Calculated properties

1. TiGe6NbMoF24 (No. 2): r²SCAN+U+rVV10 shear modulus G 10 GPa, E-modulus 25 GPa
2. ScSiS3 (No. 12): r2SCAN shear modulus G 17 GPa, E-modulus 42 GPa
3. CoIr2Te3I3 (No. 131): r2SCAN shear modulus G 23 GPa, E-modulus 58 GPa
4. Cu2WO4 (Cmc21): r2SCAN shear modulus G 33 GPa, E-modulus 90 GPa
5. scandium nickel arsenide ScNiAs (No. 194): r2SCAN shear modulus G 67 GPa, E-modulus 170 GPa
6. cesium magnesium chloride Cs2MgCl4 (No. 139): r2SCAN shear modulus G 9 GPa, E-modulus 23 GPa
7. In2SiB6O12 (R-3): r2SCAN shear modulus G 29 GPa, E-modulus 72 GPa
8. scandium zirconium nitride ScZr3N (No. 221): r2SCAN shear modulus G 64 GPa, E-modulus 165 GPa
9. monoclinic GaTe (C2/m): r²SCAN+rVV10 shear modulus G 15 GPa, E-modulus 37 GPa
10. Gd3AlS6 (Cmc21): r2SCAN shear modulus G 31 GPa, E-modulus 81 GPa
11. Na5Nd4Au(BO3)6 (Cm): r2SCAN shear modulus G 47 GPa, E-modulus 121 GPa
12. sodium copper oxide NaCu6O8 (No. 225): r2SCAN shear modulus G 44 GPa, E-modulus 121 GPa
13. ZrSiSe (No. 129): r2SCAN shear modulus G 59 GPa, E-modulus 143 GPa
14. tantalum palladium gallium carbide Ta3PdGa2C (No. 227): r2SCAN shear modulus G 131 GPa, E-modulus 327 GPa
15. Mg4As2Te (No. 194): r2SCAN shear modulus G 26 GPa, E-modulus 67 GPa
16. WPt3 intermetallic (No. 12): r2SCAN shear modulus G 125 GPa, E-modulus 329 GPa